Q: What does PBEsol on r²SCAN+rVV10 geometries give for a free-standing HfO₂ slab (parent phase: polar orthorhombic Pca21, orientation: (011), cation layers: 8) (c-axis polarization, per 37 Å² cell: 1 extra F⁻ on the positive side, 1 F in place of O on the negative side) (remark: not checked against measurements; rough, as the bare film leaves this phase)?
A: The energy change relative to the clean slab per surface charge pair added, with HF uptake and H₂O release (negative if favourable) is -1.889 eV.

Task: estimate the r²SCAN on r²SCAN+rVV10 geometries result for an isolated slab with 8 metal-atom layers built from bulk P42/nmc ZrO₂ in the (100) orientation (2 oxygen per 37 Å² of each face exchanged for 2 fluorine apiece, indices for lattice parameters 3.6, 3.6 and 5.2 Å) (remark: not checked against measurements; rough, as the bare film leaves this phase).
Answer: ΔE_rxn per O exchanged for 2 F (clean-slab reference, HF consumed, H₂O formed, negative if favored) -2.118 eV

Task: estimate the LDA on r²SCAN+rVV10 geometries result for a free-standing Hf₀.₅Zr₀.₅O₂ slab (parent phase: polar orthorhombic Pca21, orientation: (001), cation layers: 6) (polar c axis, alternating Hf and Zr planes, 1 HCl adsorbed on each surface per 26 Å² cell, surfaces labeled by the as-cut polarization) (remark: not checked against measurements; the film left that phase as it relaxed, and what it became depends on the search; rough, as the bare film leaves this phase).
Answer: E_ads per HCl on the clean slab (negative if exothermic) -2.239 eV